| compound | space group | case | method | remark | result |
|---|---|---|---|---|---|
| Fe$_2$Mn$_4$GeSi | P$\bar{4}$m2 | neutral Fe-on-Si antisite (Fe$_{Si}$), 32 atoms per supercell | r2SCAN | - | mean outward relaxation of the nearest neighbours around the defect -0.004 angstrom; largest host-atom relaxation distance 0.071 angstrom |
| NbAlSc$_2$O$_7$ | Cm | neutral O vacancy (V$_{O}$) (site 2 of 5), 33 atoms per supercell | HSE06 | doubtful: a label or description may not fit the structure that was computed | mean outward relaxation of the nearest neighbours around the defect -0.125 angstrom |
| UOTe | P4/nmm | neutral Te vacancy (V$_{Te}$), 24 atoms per supercell | PBEsol | - | mean outward relaxation of the nearest neighbours around the defect -0.041 angstrom; largest host-atom relaxation distance 0.101 angstrom |
| AlMo$_2$WN$_4$ | P3m1 | neutral Mo vacancy (V$_{Mo}$) (site 1 of 2), 32 atoms per supercell | r2SCAN | - | mean outward relaxation of the nearest neighbours around the defect 0.068 angstrom; largest host-atom relaxation distance 0.437 angstrom |